DFT results

- ordered Sn₀.₅Ge₀.₂Si₀.₃ in #160, +3% axial strain in the [0001] direction: DFT-PBE electronic DOS in a window of about ±0.2 eV centered on the Fermi energy 0.112 states/eV per atom, strain energy Es 6.511 meV/atom, uniaxial stress σ (positive in tension) 2.413 GPa
- TiTaRu₂ in #225, under an applied pressure of 3 GPa: DFT-r2SCAN (remark: doubtful) electronic DOS in a window of about ±0.2 eV centered on the Fermi energy 0.745 states/eV per atom
- ScGaTe₃ in #156: PBE+D3(BJ) electronic DOS in a window of about ±0.2 eV centered on the Fermi energy 0.294 states/eV per atom
- CuSn3O4 in P4mm: r2SCAN+rVV10 electronic DOS in a window of about ±0.2 eV centered on the Fermi energy 0.201 states/eV per atom
- TiAgAl₂ in #123: DFT-PBE electronic DOS in a window of about ±0.2 eV centered on the Fermi energy 0.498 states/eV per atom, mean Fermi velocity ⟨vF⟩ 4.489 10⁵ m/s
- Ag2PbGeO4 in P-3m1: DFT (LDA) electronic DOS in a window of about ±0.2 eV centered on the Fermi energy 0.372 states/eV per atom, G_VRH 24.83 GPa, isotropic Young's modulus in the Voigt–Reuss–Hill (VRH) scheme 69.20 GPa, elastic stiffness coefficient c11 125.2 GPa, elastic stiffness coefficient c12 60.44 GPa, elastic stiffness coefficient c13 107.0 GPa
- Sc₂Sb₂SeSTe₄ in #44, lattice fixed to that of Ga₂Sb₂SeSTe₄: DFT-PBEsol (remark: doubtful) electronic DOS in a window of about ±0.2 eV centered on the Fermi energy 0.440 states/eV per atom
- CaPb₃ in #221: RPBE (remark: doubtful) electronic DOS in a window of about ±0.2 eV centered on the Fermi energy 0.398 states/eV per atom, mean Fermi velocity ⟨vF⟩ 4.629 10⁵ m/s
- WReSe₄ in #187: PBE+D3(BJ) electronic DOS in a window of about ±0.2 eV centered on the Fermi energy 0.548 states/eV per atom, spin polarisation of the electronic states near the Fermi level 11.26 %
- L10 PtHg: DFT-PBEsol electronic DOS in a window of about ±0.2 eV centered on the Fermi energy 0.283 states/eV per atom, mean Fermi velocity ⟨vF⟩ 9.858 10⁵ m/s
- Sr₂MnAlO₆ in #123: DFT-PBEsol electronic DOS in a window of about ±0.2 eV centered on the Fermi energy 0.564 states/eV per atom, spin polarisation of the electronic states near the Fermi level 63.23 %, largest local spin magnetic moment μ_spin 2.094 Bohr magnetons
- Mn₂Co₂N in #65: DFT-PBEsol electronic DOS in a window of about ±0.2 eV centered on the Fermi energy 0.735 states/eV per atom, spin polarisation of the electronic states near the Fermi level 29.94 %, largest local spin magnetic moment μ_spin 2.424 Bohr magnetons
- LiCNi3 in Pm-3m: WC electronic DOS in a window of about ±0.2 eV centered on the Fermi energy 1.002 states/eV per atom, largest local spin magnetic moment μ_spin 0.002 Bohr magnetons
- Co3NiSi4 in R3, +2% biaxial strain in the (11-20) plane: rSCAN electronic DOS in a window of about ±0.2 eV centered on the Fermi energy 0.392 states/eV per atom
- NiAg₃ in #123, -0.5% axial strain in the [110] direction: DFT-PBEsol (remark: doubtful) electronic DOS in a window of about ±0.2 eV centered on the Fermi energy 0.557 states/eV per atom
- corundum-type Ti₂O₃, biaxially strained by +3% in the (0001) plane: PW91 (remark: doubtful) electronic DOS in a window of about ±0.2 eV centered on the Fermi energy 0.309 states/eV per atom